DFT results

Formula	Space group	System	Theory	Mean density of states in a window of roughly ±0.4 eV centred on EF [states/eV per atom]
Sr2IrPt3Al4 intermetallic	P-4m2, tetragonal	neutral vacant Sr site (VSr), 30-atom simulation cell	r2SCAN+SOC	0.375
Ba4Ga3Ge (barium gallium germanide)	Pmm2, orthorhombic	neutral Ge-on-Ga antisite defect (GeGa) (site 2 of 3), 32-atom simulation cell	DFT-PBEsol	0.869
indium monobismuthide (InBi)	P4/nmm, tetragonal	Ru-on-In substitution (RuIn), 1 in every 16 substituted	SOGGA	0.455
Ba2AgZn3In4	P-4m2	neutral In-on-Zn antisite (5-fold site), 30-atom cell	DFT-PBEsol	0.511
MgRuIrGe (magnesium ruthenium iridium germanide)	F-43m, cubic	Ca-on-Mg substitution (CaMg), 1 in every 8 substituted	TM	0.459
Zr4CuGa intermetallic	I422, tetragonal	-	r2SCAN+SOC	0.968
Hf4TaSSe9	P1	-	rVV10	0.279
SrMg4Ge3 (strontium magnesium germanide)	P4/mmm, tetragonal	Ca-on-Sr substitution (CaSr), 1 in every 4 substituted	DFT-r2SCAN	0.141